DFT results

Crystal  Symmetry  Functional  Result
orthorhombic SrPtGa3 intermetallic  Cmcm, no. 63  DFT (r2SCAN)  calculated band gap 0.00 eV
tetragonal magnesium indium telluride (MgIn2Te)  I4/mmm, no. 139  DFT-PBEsol  net magnetic moment 0.00 μB per atom
tetragonal beryllium aluminum telluride (BeAl2Te4)  I-4, no. 82  G0W0 with spin-orbit coupling  calculated band gap 2.73 eV
I-copper tungsten sulfide  I-42m, no. 121  DFT (r2SCAN)  density 4.68 g/cm³; energy above competing phases 7 meV/atom; cohesive energy 4.49 eV/atom
tetragonal HfTaMo intermetallic  I4mm, no. 107  linear response in PBEsol  electron-phonon coupling λ 0.92
orthorhombic NH4CdCl3  Pnma, no. 62  r2SCAN+rVV10  volume 14.5 Å³ per atom
Heusler Ru2TiGa  Fm-3m  DFT (r2SCAN)  net magnetic moment 0.00 μB per atom
tetragonal dysprosium bismuth nitride (Dy2BiN)  P4/nmm, no. 129  PBEsol, quasi-harmonic to first order  mean linear thermal expansion from 300 to 1000 K by PBEsol 10.0 10⁻⁶/K; mean linear thermal expansion at 300 K by PBEsol 9.6 10⁻⁶/K; mean Grüneisen parameter at 300 K by PBEsol 1.28; thermal pressure coefficient at 300 K by PBEsol 2.13 MPa/K